PBEsol gives the band of the O-C stretch of CH3 bonded to O (the 2nd highest in wavenumber of 3 such; one mode per cell) at the reacting site before the step O-Hf(OMe)3* + H2O → O-Hf(OH)(OMe)2* + MeOH (earlier: Hf(OMe)4 monomer binds at O-H and loses OMe as MeOH) on alpha-cristobalite SiO2 (101) surface carrying 4.9 × 10¹⁴ single silanols/cm² (1.6 nm² cell) a d_avg of the bonds involved in the stretching mode of 1.413 angstrom.
PBEsol gives the band of the N-H stretch of weakly hydrogen-bonded NH bonded to two Si (one mode per cell) at the reacting site after the step Ru(dmbd)(CO)3 → Ru(dmbd)(CO)2* + CO (dmbd = 2,3-dimethylbutadiene) on β-Si3N4(0001) functionalized with NH2 at 6.0/nm² and NH at 6.0/nm² (1.5 nm² cell) (remark: the product may have lower forms) a d_avg of the bonds involved in the stretching mode of 1.031 angstrom.
rev-vdW-DF2 predicts that the band of the Si-H stretch of SiH bonded to three Si (2 modes per cell) at the reacting site after the step SnH4(g) → SnH3* + H* (at two bonded surface atoms (bare Si and bare Si)) on otherwise hydrogen-terminated Si(110) surface (1.3 nm² cell) (remark: the product may have lower forms) has a d_avg of the bonds involved in the stretching mode of 1.506 angstrom.
rev-vdW-DF2 predicts that the band of the Al-Cl stretch of Cl bonded to Al (one mode per cell) at the reacting site after the step O-AlCl2* + H2O → O-AlCl(OH)* + HCl (earlier: AlCl3 monomer binds at O-H and loses Cl as HCl) on amorphous InGaZnO4 with a surface OH density of 6.9 nm⁻² (1.2 nm² cell) (remark: one small patch, and a learned potential made the glass; the product may have lower forms) has a d_avg of the bonds involved in the stretching mode of 2.122 angstrom.
r²SCAN+rVV10 gives the band of the Ni-C stretch of C bonded to Ni and O (one mode per cell) at the reacting site after the step Ni(CO)4 → Ni(CO)3* + CO* on clean Ru(0001) (1.0 nm² cell) (remark: the product may have lower forms) a d_avg of the bonds involved in the stretching mode of 1.758 angstrom and a longitudinal Cartesian force constant between the bonded atoms of 11.7 eV/Å².